DFT results

With r2SCAN with a full core hole, we obtain for an O atom (neighbours Ga at 1.81 Å (which has 4 O), Zn at 1.96 Å (4 O), Zn at 2.13 Å (6 O)) in amorphous GaZnO_x (Ga/Zn = 5/1) (defect-free, melt-quenched sample 5, broadened by 1 eV, energy scale aligned to the experimental peak of ZnO) (remark: not checked against measurements; a learned potential made the glass) a maximum cross-section σ_max of the 1st of 4 O K-edge absorption peaks of 0.95 Mb, an O K-edge XAS peak cross-section (peak 2 of 4) of 0.95 Mb, a maximum cross-section of the 3rd of 4 peaks in the O K-edge absorption spectrum of 0.57 Mb and a σ_abs at the 4th of 4 O K-edge maxima of 0.37 Mb.
Calculations on an O atom (neighbours Ga at 1.82 Å (which has 4 O), Ga at 1.87 Å (4 O), Ga at 1.99 Å (5 O)) in In-Ga-Zn oxide (amorphous, 1:4:1 metal atomic ratio) (defect-free, melt-quenched sample 1, broadened by 1 eV, energy scale aligned to the experimental peak of ZnO) with r2SCAN with a full core hole (remark: not checked against measurements; a learned potential made the glass) yield a maximum cross-section σ_max of the 1st of 2 O K-edge absorption peaks of 1.01 Mb and an O K-edge XAS peak cross-section (peak 2 of 2) of 1.11 Mb.
Calculations on an O atom (neighbours Ga at 1.86 Å (which has 4 O), Ga at 1.95 Å (5 O), Ga at 1.97 Å (4 O)) in In-Ga-Zn oxide (amorphous, 2:1:1 metal atomic ratio) (defect-free, melt-quenched sample 7, broadened by 1 eV, energy scale aligned to the experimental peak of ZnO) with LAK with a full core hole on r2SCAN geometries (remark: not checked against measurements; a learned potential made the glass) yield an O K-edge peak absorption cross section (single peak) of 1.28 Mb.
Calculations on an O atom (neighbours Zn at 1.99 Å (which has 4 O), Zn at 2.09 Å (4 O), In at 2.16 Å (5 O), In at 2.26 Å (5 O)) in amorphous InGaZnO4 of low density (5.24 g/cm³) (defect-free, quenched sample 1, 1 eV broadening, energy scale calibrated to ZnO's measured peak) with LAK with a full core hole on r2SCAN geometries (remark: not checked against measurements; a learned potential made the glass) yield a maximum cross-section σ_max of the 1st of 4 O K-edge absorption peaks of 1.15 Mb, an O K-edge XAS peak cross-section (peak 2 of 4) of 0.50 Mb, a maximum cross-section of the 3rd of 4 peaks in the O K-edge absorption spectrum of 0.48 Mb and a σ_abs at the 4th of 4 O K-edge maxima of 0.42 Mb.
With r2SCAN with a full core hole, we obtain for an O atom (neighbours In at 2.09 Å (which has 5 O), In at 2.10 Å (6 O), In at 2.13 Å (5 O)) in amorphous In-Zn oxide (In:Zn = 5:1) (defect-free, quenched sample 6, 1 eV broadening, energy scale calibrated to ZnO's measured peak) (remark: not checked against measurements; a learned potential made the glass) a maximum cross-section σ_max of the 1st of 3 O K-edge absorption peaks of 1.05 Mb, an O K-edge XAS peak cross-section (peak 2 of 3) of 0.66 Mb and a maximum cross-section of the 3rd of 3 peaks in the O K-edge absorption spectrum of 0.69 Mb.
Calculations on an O atom (neighbours Zn at 2.01 Å (which has 4 O), Zn at 2.01 Å (4 O), Zn at 2.04 Å (4 O), In at 2.21 Å (6 O)) in amorphous In-Zn oxide (In:Zn = 1:2) (defect-free, quenched sample 7, 1 eV broadening, energy scale calibrated to ZnO's measured peak) with LAK with a full core hole on r2SCAN geometries (remark: not checked against measurements; a learned potential made the glass) yield an O K-edge peak absorption cross section (single peak) of 1.21 Mb.
Calculations on an O atom (neighbours Ga at 1.81 Å (which has 4 O), Zn at 1.93 Å (4 O), Zn at 2.01 Å (4 O)) in amorphous Ga-Zn oxide (Ga:Zn = 2:1) (defect-free, quenched sample 4, 1 eV broadening, energy scale calibrated to ZnO's measured peak) with r2SCAN with a full core hole (remark: not checked against measurements; a learned potential made the glass) yield a maximum cross-section σ_max of the 1st of 2 O K-edge absorption peaks of 0.95 Mb and an O K-edge XAS peak cross-section (peak 2 of 2) of 0.93 Mb.
Calculations on an O atom (neighbours Ga at 1.93 Å (which has 4 O), Zn at 2.01 Å (4 O), In at 2.18 Å (6 O), In at 2.20 Å (6 O)) in In-Ga-Zn oxide (amorphous, 1:3:2 metal atomic ratio) (defect-free, melt-quenched sample 8, broadened by 1 eV, energy scale aligned to the experimental peak of ZnO) with r2SCAN with half a core hole (remark: not checked against measurements; a learned potential made the glass) yield a maximum cross-section σ_max of the 1st of 3 O K-edge absorption peaks of 0.90 Mb, an O K-edge XAS peak cross-section (peak 2 of 3) of 1.02 Mb and a maximum cross-section of the 3rd of 3 peaks in the O K-edge absorption spectrum of 1.43 Mb.
Calculations on an O atom (neighbours Ga at 1.93 Å (which has 5 O), In at 2.07 Å (6 O), In at 2.19 Å (6 O)) in In-Ga-Zn oxide (amorphous, 3:1:1 metal atomic ratio) (defect-free, melt-quenched sample 7, broadened by 1 eV, energy scale aligned to the experimental peak of ZnO) with r2SCAN with half a core hole (remark: not checked against measurements; a learned potential made the glass) yield a maximum cross-section σ_max of the 1st of 3 O K-edge absorption peaks of 0.98 Mb, an O K-edge XAS peak cross-section (peak 2 of 3) of 0.87 Mb and a maximum cross-section of the 3rd of 3 peaks in the O K-edge absorption spectrum of 0.73 Mb.
Calculations on an O atom (neighbours Ga at 1.82 Å (which has 5 O), Ga at 1.90 Å (5 O), Ga at 1.95 Å (5 O)) in amorphous Ga2O3 (defect-free, quenched sample 3, 1 eV broadening, energy scale calibrated to ZnO's measured peak) with r2SCAN with a full core hole (remark: not checked against measurements; a learned potential made the glass) yield a maximum cross-section σ_max of the 1st of 3 O K-edge absorption peaks of 0.99 Mb, an O K-edge XAS peak cross-section (peak 2 of 3) of 0.86 Mb and a maximum cross-section of the 3rd of 3 peaks in the O K-edge absorption spectrum of 0.53 Mb.
Calculations on an O atom (neighbours Ga at 1.90 Å (which has 5 O), In at 2.13 Å (5 O), In at 2.23 Å (6 O), In at 2.52 Å (7 O)) in amorphous InGaO_x (In/Ga = 2/1) (defect-free, melt-quenched sample 7, broadened by 1 eV, energy scale aligned to the experimental peak of ZnO) with LAK with a full core hole on r2SCAN geometries (remark: not checked against measurements; a learned potential made the glass) yield a maximum cross-section σ_max of the 1st of 3 O K-edge absorption peaks of 1.01 Mb, an O K-edge XAS peak cross-section (peak 2 of 3) of 0.69 Mb and a maximum cross-section of the 3rd of 3 peaks in the O K-edge absorption spectrum of 0.63 Mb.
Calculations on an O atom (neighbours In at 2.03 Å (which has 5 O), In at 2.07 Å (6 O), In at 2.17 Å (6 O)) in am-In2O3 (defect-free, melt-quenched sample 7, broadened by 1 eV, energy scale aligned to the experimental peak of ZnO) with r2SCAN with a full core hole (remark: not checked against measurements; a learned potential made the glass) yield a maximum cross-section σ_max of the 1st of 3 O K-edge absorption peaks of 0.94 Mb, an O K-edge XAS peak cross-section (peak 2 of 3) of 0.76 Mb and a maximum cross-section of the 3rd of 3 peaks in the O K-edge absorption spectrum of 0.52 Mb.
With r2SCAN with half a core hole, we obtain for an O atom (neighbours Zn at 1.96 Å (which has 4 O), In at 2.18 Å (5 O), In at 2.19 Å (6 O), In at 2.20 Å (5 O); 2.42 Å from the defect) at an O vacancy (charge +2; the missing O was bonded to 2 In and 2 Zn; nearest metals Zn at 2.1 Å, In at 2.4 Å, Zn at 2.5 Å, In at 2.7 Å and In at 3.2 Å) in amorphous In-Zn oxide (In:Zn = 2:1) (1 eV broadening, energy scale calibrated to ZnO's measured peak) (remark: not checked against measurements; a learned potential made the glass) a maximum cross-section σ_max of the 1st of 4 O K-edge absorption peaks of 0.85 Mb, an O K-edge XAS peak cross-section (peak 2 of 4) of 0.90 Mb, a maximum cross-section of the 3rd of 4 peaks in the O K-edge absorption spectrum of 1.01 Mb and a σ_abs at the 4th of 4 O K-edge maxima of 0.59 Mb.
Calculations on an O atom (neighbours Ga at 1.84 Å (which has 4 O), Zn at 2.01 Å (3 O), Zn at 2.07 Å (4 O), In at 2.23 Å (6 O); 2.29 Å from the defect) at an O vacancy (charge +2; the missing O was bonded to 1 Ga and 2 Zn; nearest metals Zn at 2.0 Å, Ga at 2.4 Å, Zn at 2.7 Å, Zn at 2.8 Å and Ga at 3.3 Å) in In-Ga-Zn oxide (amorphous, 2:1:3 metal atomic ratio) (convolved with a 1 eV broadening function, energies calibrated on the observed peak of ZnO) with r2SCAN with half a core hole (remark: not checked against measurements; a learned potential made the glass; includes a lasting rearrangement of the glass) yield a maximum cross-section σ_max of the 1st of 3 O K-edge absorption peaks of 0.86 Mb, an O K-edge XAS peak cross-section (peak 2 of 3) of 1.27 Mb and a maximum cross-section of the 3rd of 3 peaks in the O K-edge absorption spectrum of 0.41 Mb.
Calculations on an O atom (neighbours Ga at 1.80 Å (which has 4 O), Zn at 1.94 Å (4 O), Zn at 1.99 Å (4 O)) in In-Ga-Zn oxide (amorphous, 1:3:6 metal atomic ratio) (defect-free, melt-quenched sample 7, broadened by 1 eV, energy scale aligned to the experimental peak of ZnO) with r2SCAN with a full core hole (remark: not checked against measurements; a learned potential made the glass) yield a maximum cross-section σ_max of the 1st of 2 O K-edge absorption peaks of 1.11 Mb and an O K-edge XAS peak cross-section (peak 2 of 2) of 0.42 Mb.
With LAK with a full core hole on r2SCAN geometries, we obtain for an O atom (neighbours Ga at 1.86 Å (which has 4 O), Ga at 1.93 Å (5 O), In at 2.06 Å (5 O); 3.76 Å from the defect) at an O vacancy (charge 0; the missing O was bonded to 3 Ga; nearest metals Ga at 1.5 Å, Ga at 1.6 Å, Ga at 2.3 Å, In at 3.5 Å and Ga at 3.7 Å) in amorphous InGaO_x (In/Ga = 1/5) (convolved with a 1 eV broadening function, energies calibrated on the observed peak of ZnO) (remark: not checked against measurements; a learned potential made the glass) a maximum cross-section σ_max of the 1st of 2 O K-edge absorption peaks of 1.30 Mb and an O K-edge XAS peak cross-section (peak 2 of 2) of 0.49 Mb.